DFT results

Task: estimate the r2SCAN+rVV10 result for a free-standing (111) film of 6 cation layers cut from polar orthorhombic (Pca21) ZrO2 (polar axis c, with 1 × (OH⁻ added on the positive face and H⁺ added on the negative face), doped with 2 La for Zr and 1 O vacancy per 46 Å² cell, dopants in the outermost cation layer at the polarization's positive face) (remark: not checked against measurements).
Answer: mean change on doping in the bond vectors of cation layer 1, counted from the polarization's positive face 0.53 Å, mean change on doping in the bond vectors of cation layer 2, counted from the polarization's positive face 0.13 Å, mean change on doping in the bond vectors of cation layer 3, counted from the polarization's positive face 0.03 Å, mean change on doping in the bond vectors of cation layer 4, counted from the polarization's positive face 0.01 Å, mean change on doping in the bond vectors of cation layer 5, counted from the polarization's positive face 0.00 Å and mean change on doping in the bond vectors of cation layer 6, counted from the polarization's positive face 0.00 Å

Task: estimate the LAK ΔSCF on r2SCAN geometries result for a Ga atom (neighbours O at 1.85, 1.96, 1.97 and 2.19 Å; H at 1.60 Å; nearest metal Ga at 3.04 Å; 1.6 Å from the defect) at interstitial H (charge -1; as H on metal; nearest metals Ga at 1.6 Å, Zn at 2.1 Å, In at 2.8 Å, Zn at 3.0 Å and Zn at 3.2 Å) in amorphous In-Ga-Zn-O (In:Ga:Zn = 1:2:1) (remark: not checked against measurements; a learned potential made the glass; usually not the lowest form at this charge; without the cell's charged background, about 0.2 eV higher per unit of positive charge).
Answer: Ga 2p core-level binding energy shift relative to the Ga average in the defect-free film -0.29 eV

Task: estimate the optB88-vdW//rev-vdW-DF2 result for CH3C(CH2)NH2* dissociation to CH2C(CH2)NH2* and H* on NiSi(010) with mixed Ni/Si termination (indexed with b < a < c) (remark: the same calculation in rev-vdW-DF2 missed its lab check; a much lower path may exist).
Answer: activation barrier relative to the adsorbed reactant 1.52 eV and transition-state energy referenced to the vapor-phase reactant -0.85 eV

Task: estimate the RPBE//r2SCAN+rVV10 result for the reaction Ni(NH3)* + 2 F* → Ni vacancy + NiF2(NH3)(g) at a top Ni atom (originally bonded to 5 F) on NiF2(110) facet (periodic surface cell, 1.20 nm² in area) (remark: not checked against measurements).
Answer: energy required for desorption of the etch product 3.03 eV

Q: What does r2SCAN+rVV10 give for a Cl atom (bonded to Si) of intact adsorbed Si(nPr)Cl3 on pristine tungsten (110) substrate (0.88 nm⁻² coverage) (remark: at best metastable, as a reacted form is lower)?
A: The Cl–Si bond length is 2.04 Å and the vertical distance above the highest heavy atom of the adsorbate-free surface is 5.6 Å.

Task: estimate the rev-vdW-DF2 result for the reaction Al(CH3CH(CH2)CH3)2(hfac)* → Al(CH3CH(CH2)CH3)(hfac)* + CH3CH(CH2)CH3* on Al/Cu-terminated θ-CuAl2(101) (hfac: hexafluoroacetylacetonate) (remark: this method missed its lab check; the barrier may be far too high, as the top wasn't joined to the reactant; no saddle, as the path falls straight to the products; further bonds break past the saddle).
Answer: E_max of the proposed path vs. gas-phase reactant -1.50 eV

Task: estimate the r²SCAN result for an Ag-on-Al substitution in tetragonal NbAl3 (niobium trialuminide) (I4/mmm, no. 139) (most favorable crystallographically distinct site).
Answer: Ag Bader charge -1.45 e, μ(Ag) 0 μ_B, Ω_rel 3.4 Å^3, closest Ag-Al contact 2.68 Å and closest Ag-Nb contact 2.95 Å

Q: What does r²SCAN give for Zn_Hf near the a-HfO2/a-InGa3Zn2O8 interface (site in the amorphous HfO2 film, 2.5 Å off interface 2, CN = 6 (O)) (remark: one site in one model; a metastable level in HSE06; the glass itself may hold the carrier; includes a wider rearrangement of the stack; involves a charge at which the stack's own anions bond to each other; the same calculation in HSE06 missed its lab check)?
A: The (+2/+1) charge transition level above the a-InGa3Zn2O8 VBM is 0.67 eV.